First-principles data

the gas-phase ion-pair formation e⁻ + TeMe(NiPr2) → TeMe⁻ + NiPr2⁺ (rearranged) + e⁻ | CCSD(T)//ωB97X-D3(BJ) (remark: not checked against measurements) | thermochemical threshold energy at 0 K: 4.74 eV
SiH₃CH₃* dissociation to SiH₂CH₃* + H* on the (112) face of Si-terminated tetragonal MoSi₂ carrying 2.4 (CH₃)₃CN per nm², supercell area of 1.65 nm² | harmonic transition-state theory on r2SCAN+rVV10//rev-vdW-DF2 (remark: the same calculation in rev-vdW-DF2 missed its lab check on clean surfaces' barriers) | log10 of the forward rate constant in s⁻¹ (200 °C): -1.0 | log10 of the forward rate constant in s⁻¹ (300 °C): 1.0 | log10 of the forward rate constant in s⁻¹ (400 °C): 2.4 | log10 of the backward rate constant in s⁻¹ (300 °C, per site at unit coverages): -4.0 | log10 of the reaction probability per collision from the gas (300 °C, if the layer doesn't block it): -11.7
solid Y(ptac)3(bipy), molecular crystal, SG P-1, 2 f.u./primitive cell, hypothetical packing modeled on the Er analog | PBE0-D4//rev-vdW-DF2 (remark: the same calculation in rev-vdW-DF2 missed its lab check on differences between like compounds) | static sublimation energy (no vibrations): 181.6 kJ/mol | sublimation enthalpy at 298 K (estimated as the static energy minus 2RT): 176.7 kJ/mol | D4 dispersion part of the static sublimation energy: 186.4 kJ/mol
amorphous In-Ga-Zn-O (In:Ga:Zn = 5:1:6), Zn atom (bonded to 4 O; 3.78 Å from the defect) at an O vacancy holding one H (charge -1; as H on metal; the missing O was bonded to 1 In, 1 Ga and 2 Zn; nearest metals Ga at 1.5 Å, Zn at 1.9 Å, In at 2.0 Å, Zn at 2.7 Å and Zn at 2.8 Å) | r²SCAN (remark: such values missed their lab check; a learned potential made the glass; it may ionize in a larger cell; metals trap two of the electrons, and in HSE06 such forms are almost never as stable as charge +1) | quadrupole coupling C_Q of ⁶⁷Zn: -19.1 MHz | field-gradient asymmetry η: 0.41
Al adatom at the S surface of suspended single-layer Janus 2H-MoSSe | rev-vdW-DF2 (remark: depends on the cell's size; a carrier spreads over the cell; not checked against measurements) | formation energy when neutral (from fcc Al): 1.53 eV
4H-SiC in P63mc, interstitial Al, 4H polytype, charge +1, no free-carrier scattering, 1e20 defects/cm³, averaged over directions | PBEsol (partly with r2SCAN force constants) + T-matrix and Boltzmann transport (remark: the same calculation in r2SCAN missed its lab check on dopants that give free carriers; the defect's scattering is probably a little low; from a small supercell, whose images affect the defect strongly) | lattice thermal conductivity at 300 K (free paths limited by boundaries to 20 nm): 22.0 W/(m K) | lattice thermal conductivity at 300 K (free paths limited by boundaries to 100 nm): 44.0 W/(m K) | lattice thermal conductivity at 300 K (free paths limited by boundaries to 1000 nm): 80.7 W/(m K)
WO₃ in the amorphous state, reaction W-O + H2 → W-H + H-O of one molecule with one W-O bond, mean of representative bonds, n = 3 | PBE0-D3(BJ) on r2SCAN+rVV10 geometries (remark: barely checked against measurements; a learned potential made the glass; its cells are open ones, with large voids; probably about 0.2 eV too low, to judge by coupled cluster on molecules; the search is unsure in glasses with a metal; reducing the cations instead may be far more favourable; at some sites the attacked bond doesn't fully break) | transition-state energy (relative to the free gas and the empty glass): 1.74 eV
Mo on Al's site near the interface of amorphous Al2O3 on monolayer MoS2, 2.9 Å into the amorphous Al2O3 from interface 1, at a site bonded to 4 O | HSE06+D3(BJ) (remark: one site in one model) | net spin moment (charge state +3): 0.00 μB | length of the Mo atom's shortest bond, to O (charge state +3): 1.744 Å | intrinsic atomic orbital (IAO) charge of the Mo atom (charge state +3): 1.99 e
aqueous oxidation of the Si-Si bond of SiH2(NH2)-SiH3 (a cluster model of silicon-rich nitride) by H2O2, extra explicit H2O: 3, etchant: 1 mol/L, reaction type: multistep oxidation | ωB97M-V/SMD//B3LYP-D4 (remark: this method missed its lab check; probably overstates the barrier, as another protonated group would leave first; probably too high, as this functional overestimates saddles with a long O-O bond) | Gibbs energy barrier at 25 °C (largest rise from the reactants or any minimum reached first): 65.4 kJ/mol | log10 of the Eyring rate per bond in s⁻¹ (25 °C, 1 mol/L of etchant): 1.3
layered hexagonal AlN co-doped with 8.33 cat% Mg and 8.33 cat% Zr, held flat, in-plane cell vectors of the wurtzite phase's (0001) plane scaled by +2% biaxial strain, one special quasi-random Al₄₀Mg₄Zr₄N₄₈ cell | HSE06 on r2SCAN+rVV10 geometries (remark: not checked against measurements) | highest filled level relative to the wurtzite film's (aligned at the anions): 0.93 eV | lowest empty level relative to the wurtzite film's (aligned at the anions): 0.07 eV
gaseous HfCpH2, name: (cyclopentadienyl)dihydridohafnium | binary-encounter-Bethe (BEB) theory on G0W0 levels//ωB97X-D3(BJ) (remark: not checked against measurements) | peak total electron-impact ionization cross section: 18.1 Å² | electron energy at the peak of the ionization cross section: 66 eV
gaseous Ti(OMe), name: methoxotitanium | G0W0@ωB97X-D3(BJ)//ωB97X-D3(BJ) (remark: not checked against measurements; a ground state's spin is unsure) | binding energy of occupied level 7 (counted from the highest, with levels of like energy grouped): 15.0 eV | binding energy of occupied level 8 (counted from the highest, with levels of like energy grouped): 21.5 eV | binding energy of occupied level 9 (counted from the highest, with levels of like energy grouped): 29.6 eV
SiCl₄ adsorbed on the CH₃O-precovered Si-terminated TaSi₂(10-12) surface (6.5 CH₃O/nm²), supercell area of 1.53 nm² | rev-vdW-DF2 (remark: this method missed its lab check on clean surfaces) | adsorption energy (negative if bound): -0.31 eV | change in adsorption energy from the clean surface (positive if weaker): 0.11 eV
dissociation of adsorbed CH₃CH(CH₃)OH to adsorbed CH₃CH(CH₃)O and H on Rh(111) with 1.9 preadsorbed acetylacetonate ligands per nm², 1.57 nm² cell, acac: acetylacetonate | rev-vdW-DF2 (remark: this method missed its lab check on clean surfaces' barriers; the barrier may be too high, as the path starts above the reactants' lowest state) | activation barrier from the adsorbed reactant: 1.12 eV
cubic TiN in Fm-3m, (100) cleavage through a layer of substitutional Mn on Ti sites, 2.79 Mn/nm² (1 per 4 in-plane primitive cells), charge-neutral cell, cleaved between planes 2.12 Å apart, Ti and N in the outermost layer of both faces | r²SCAN (remark: not checked against measurements) | change in the rigid work of separation per Mn atom (from the pure crystal's): -0.61 eV | peak traction (in rigid separation): 29.2 GPa | relative change in the peak traction (from the pure crystal's): -8.9 %
amorphous In-Ga-Zn-O (In:Ga:Zn = 2:1:2), O atom (bonded to 2 In and 1 Zn; 3.40 Å from the defect) at an O vacancy with one H 3.5 Å away (charge -1; as H on metal; the missing O was bonded to 1 In, 1 Ga and 1 Zn; the metals nearest to the vacant site are Zn at 1.7 Å, In at 1.9 Å, In at 2.4 Å, Zn at 3.3 Å and In at 3.4 Å) | HSE06 on r2SCAN geometries (remark: such values missed their lab check; a learned potential made the glass; it may ionize in a larger cell; metals trap two of the electrons, and in HSE06 such forms are almost never as stable as charge +1) | quadrupole coupling C_Q of ¹⁷O: 5.61 MHz
an extra Co atom in amorphous SiO2 with one OH group to six Si, charge +1, mean over cells' lowest sites | r²SCAN (remark: the glass is a bond-switching model) | Bader charge of Co: 0.82 e | net spin moment: 2 μB
amorphous In-Ga-Zn-O (In:Ga:Zn = 2:1:3), Zn atom (bonded to 3 O; to 4 O without the defect; 1.68 Å from the defect) at an O vacancy (charge 0; the missing O was bonded to 1 In, 1 Ga and 1 Zn; nearest metals Ga at 1.7 Å, Zn at 1.7 Å, In at 2.2 Å, In at 3.0 Å and Zn at 3.3 Å) | HSE06 on r2SCAN geometries (remark: such values missed their lab check; a learned potential made the glass) | quadrupole coupling C_Q of ⁶⁷Zn: -10.6 MHz
amorphous Ga-Zn oxide (Ga:Zn = 1:5), O atom (bonded to 1 Ga and 2 Zn at 1.81 to 1.93 Å), defect-free, quenched sample 5 | r²SCAN (remark: such values missed their lab check; a learned potential made the glass) | quadrupole coupling C_Q of ¹⁷O: 3.96 MHz | field-gradient asymmetry η: 0.42
CaF₂(111) facet, ligand transfer F* + HCl → Cl* + HF, which hands Cl to a top Ca atom (originally bonded to 7 F), 1.52 nm² supercell | HSE06-D3(BJ)//r2SCAN+rVV10 (remark: not checked against measurements) | energy of the most strongly bound state found (relative to the separated reactants): -1.01 eV | reaction energy (from the most strongly bound state found to the separated products): 0.68 eV
Si(100)-(2×1):F with F–Si–Si–F dimers, Si atom (in SiH4, which has no bond to the surface; bonded to 4 H) of reacted Si2H6 (split into H4Si (with no bond to the surface) and FH2Si (with F from the slab, on Si)), adsorbed at a surface density of 0.85 × 10¹⁴ per cm² | r2SCAN+rVV10 (remark: other products may be lower) | shortest bond length Si-H: 1.48 Å | longest bond length Si-H: 1.49 Å | height above the adsorbate-free surface's top heavy atom: 2.2 Å
B substituting for the C of a C dangling bond with three Si back-bonds near the interface of Al₂O₃ on 4H-SiC(0001), 4H-SiC(000-1) C-face/Al₂O₃, interface no. 2, 1.1 Å on the semiconductor side | TASK (remark: one site in one model; the same calculation in HSE06 missed its lab check) | transition level above valence band of 4H-SiC (+1/0): 0.02 eV | transition level above valence band of 4H-SiC (0/-1): 1.50 eV | transition level above valence band of 4H-SiC (-1/-2): 2.23 eV
AlN, Sc–N defect pair (Sc_Al–Nᵢ), charge -1, Cs symmetry, local vibrational mode: the 2nd highest of 2, mainly a stretch of Al-N | HSE06 at r2SCAN's lattice (remark: may lie within the host's longitudinal optical band) | harmonic wavenumber: 907 cm-1
sodium adatom on iridium (111) | GGA-PBEsol (remark: the same calculation in r2SCAN+rVV10 missed its lab check on metal adatoms) | adsorption energy from the free atom (negative if bound): -2.747 eV